The (11-20) surface of Al2O3 [R3m] (7.5 Å film) was studied in LDA, where its ionization energy equals 7.03 eV.
A two-dimensional (2D) nanosheet of Bi3S6Sb was studied in PBEsol (remark: doubtful), where its ionization energy equals 6.14 eV.
A two-dimensional (2D) nanosheet of GeSb2Te4 was studied in PBEsol (remark: doubtful), where its ionization energy equals 5.04 eV.
The (11-20) surface of BaSrF4 [R-3m] (6.4 Å film) was studied in PBE, where its ionization energy equals 6.13 eV.
Within PBE+D3(BJ), the (110) surface of Ga4GeS8 [C2/m] (3.5 Å film) (remark: doubtful: the cells may differ in a second way, such as a distortion that only some of them made, so their differences needn't come from the stated change) is found to have an ionization energy of 6.16 eV.
A sheet of Bi2Sb2SeTe5 [Cm] (2 layers) was studied in LDA (remark: doubtful), where its ionization energy equals 5.03 eV.
A two-dimensional (2D) nanosheet of Bi3SbTe6 [Pm] (layer number N = 1) was studied in PBE+D3(BJ), where its ionization energy equals 5.23 eV.
Ge2Sn(11-20) surface [P3m1] (H-capped slab of thickness 4.2 Å) was studied in PBE, where its ionization energy equals 4.88 eV.
The (100) surface of HfWO4 [P-1] (5.0 Å film) was studied in r2SCAN, where its ionization energy equals 3.54 eV.
A two-dimensional (2D) nanosheet of Sb2Se2Te [R-3m] (3-layer-thick film) was studied in HSEsol, where its ionization energy equals 5.34 eV.
Within r2SCAN+rVV10, AsFeS(0 1 0) surface [P2_1/c] (slab thickness = 14.0 Å) (remark: doubtful) is found to have an ionization energy of 4.88 eV.
Within TPSS, a two-dimensional (2D) nanosheet of MoSSe is found to have an ionization energy of 5.68 eV.
Within r2SCAN, Ag3PS4(1 0 0) surface [Pmn2_1] (slab thickness = 3.8 Å) is found to have an ionization energy of 5.44 eV.
A two-dimensional (2D) nanosheet of AsN [Cmc2_1] (3-layer-thick film) was studied in RPBE, where its ionization energy equals 4.82 eV.
In the lab, BiIS (Pnma) shows an ionisation energy of 6.1 eV (approximate, BiOI contamination on sample surface). Within PBEsol, a (0 1 0) slab of demicheleite-(I) (BiIS) (slab thickness = 4.2 Å) is found to have an ionization energy of 6.44 eV.
Within LDA, a two-dimensional (2D) nanosheet of Br2NbS2 [P-1] (2-layer-thick film) is found to have an ionization energy of 5.75 eV.
Within LDA, the (001) surface of C [Ia-3] (8.9 Å film, hydrogen-capped) is found to have an ionization energy of 3.68 eV.
Within HSE06@PBE, a two-dimensional (2D) nanosheet of Br6GeZn [R3] (2-layer-thick film) (remark: doubtful: the reference from which the result counts may be unsound) is found to have an ionization energy of 7.76 eV.
Within LDA, a two-dimensional (2D) nanosheet of MoSTe [P-3m1] (4-layer-thick film) is found to have an ionization energy of 5.30 eV.
When IK (Fm-3m) is measured, the ionisation energy is 7.3 eV (photoemission threshold). Within PBE, IK(0 0 1) surface [Fm-3m] (slab thickness = 10.5 Å) is found to have an ionization energy of 5.70 eV.
A sheet of Bi3SbSeTe5 [Pm] (1 layer) was studied in PBE+D3(BJ) (remark: doubtful), where its ionization energy equals 5.26 eV.
Ge2O6Ti(0 0 1) surface [C2] (slab thickness = 5.8 Å) was studied in PBEsol, where its ionization energy equals 7.29 eV.
AgBrGaN(11-20) surface [R3m] (slab thickness = 10.0 Å) was studied in PBE0+D3(BJ)-ATM, where its ionization energy equals 7.32 eV.
The (11-20) surface of CSi3 [P3m1] (6.7 Å film) was studied in PBE, where its ionization energy equals 4.59 eV.